Simulation summary

Task: estimate the hybrid DFT (HSE06) result for tetragonal La2PtCu3Al4 in P-4m2, no. 115.
Answer: density of states within about 0.4 eV of the Fermi energy 0.532 states/eV per atom

Q: What does DFT (r2SCAN) give for a neutral Ge vacancy (next to 4 Nb, 1 Sc and 4 Y) in tetragonal YScNb2Ge2 in P4mm, no. 99 (simulation box of 24 atoms)?
A: The density of states within about 0.4 eV of the Fermi energy is 0.860 states/eV per atom.

Task: estimate the DFT (r2SCAN) result for orthorhombic Mn5Fe3 in Cmmm, no. 65 (remark: doubtful: the cell may not be fully relaxed).
Answer: density of states within about 0.4 eV of the Fermi energy 0.976 states/eV per atom, near-EF spin polarization -13.41 % and largest atomic spin magnetic moment 3.402 μ_B

Q: What does DFT (r2SCAN) give for C substituting for B in LaNi4B in P6/mmm (1 in 6)?
A: The density of states within about 0.4 eV of the Fermi energy is 0.564 states/eV per atom.

Task: estimate the MS2 result for CsCuF3 in I4/mcm.
Answer: density of states within about 0.4 eV of the Fermi energy 0.211 states/eV per atom

Task: estimate the DFT (PBEsol) result for a Zn atom occupying a Pd lattice site in rhombohedral Pd3Cu4 in R-3, no. 148 (doped with 16.7% zinc) (remark: doubtful: the average over energy may be far from the value at the Fermi level itself, and can even change the other way).
Answer: density of states within about 0.4 eV of the Fermi energy 0.407 states/eV per atom

Task: estimate the PBEsol+SOC result for hexagonal Mg6PtGa2 in P-62m, no. 189.
Answer: density of states within about 0.4 eV of the Fermi energy 0.354 states/eV per atom

Task: estimate the DFT (PBEsol) result for a neutral O interstitial in rhombohedral BaCu in R-3m, no. 166 (simulation box of 28 atoms) (remark: doubtful: the average over energy may be far from the value at the Fermi level itself, and can even change the other way).
Answer: density of states within about 0.4 eV of the Fermi energy 0.708 states/eV per atom